- monoclinic B1 S5 Sr1 W1 (C2/m): DFT-r2SCAN net magnetic moment 0.00 μB per atom
- La2ZrO5 (P21/c): DFT-r2SCAN net magnetic moment 0.00 μB per atom
- orthorhombic Sn2 Zr1 (Cmcm): DFT-r2SCAN net magnetic moment 0.00 μB per atom
- rhombohedral Dy1 N2 Zr3 (R-3m): DFT-r2SCAN (remark: 4f moments left out; the magnetic order is undecided) net magnetic moment 0.05 μB per atom
- monoclinic Hf1 Mo1 O4 (C2/m): r2SCAN+U net magnetic moment 0.00 μB per atom
- trigonal Fe2 Mg6 Ni3 O12 (P-3m1): r2SCAN+U (remark: the magnetic order is undecided) net magnetic moment 0.12 μB per atom
- tetragonal Al1 Fe1 Ir1 Ru1 (P4mm): DFT-r2SCAN (remark: the magnetic order is undecided) net magnetic moment 1.07 μB per atom
- monoclinic Fe3 Ga2 Mn3 O18 Sc4 (Cm): r2SCAN+U (remark: the magnetic order is undecided) net magnetic moment 0.30 μB per atom
- triclinic Ge5 Sn3 (P-1): DFT-r2SCAN net magnetic moment 0.00 μB per atom
- orthorhombic Cs2 Mn3 S4 (Ibam): DFT-HSE06 net magnetic moment 0.00 μB per atom
- triclinic O7 Ta2 Ti1 (P-1): r2SCAN+rVV10 net magnetic moment 0.00 μB per atom
- trigonal Al2 Cs24 P6 Sb6 Si2 Te1 (P-3): DFT-r2SCAN net magnetic moment 0.00 μB per atom
- monoclinic Cu2 Mo1 O3 (P21): DFT-r2SCAN net magnetic moment 0.00 μB per atom
- ScZr3N5 (Cm): DFT-r2SCAN net magnetic moment 0.00 μB per atom
- monoclinic Bi2 Hf1 Np1 O12 Pa2 (Pm): DFT-HSE06 (remark: the magnetic order is undecided) net magnetic moment 0.17 μB per atom
- tetragonal Ag1 Cl1 Cu1 F1 Fe1 O2 (P4/nmm): r2SCAN+U net magnetic moment 0.00 μB per atom